Calculated properties

r2SCAN+rVV10 predicts that a free-standing (101) film of 5 cation layers cut from tetragonal (P42/nmc) HfO2 (indexed on a 3.6 × 3.6 × 5.2 Å cell, with 2 × (O replaced by 2 F) on each face per 45 Å² cell) (remark: not checked against measurements; it may have no barrier to the lower form; only metastable) has a polar displacement of the cations relative to the anions in the film's middle (in-plane magnitude) of 0.031 Å and a polar displacement of the cations relative to the anions in the film's middle (out-of-plane magnitude) of 0.000 Å.
r2SCAN+rVV10 predicts that an isolated slab with 5 metal-atom layers built from bulk P21/c Hf0.5Zr0.5O2 in the (110) orientation (Hf planes alternating with Zr planes, no capping or adsorbates) (remark: not checked against measurements) has a polar displacement of the cations relative to the anions in the film's middle (in-plane magnitude) of 0.023 Å and a polar displacement of the cations relative to the anions in the film's middle (out-of-plane magnitude) of 0.004 Å.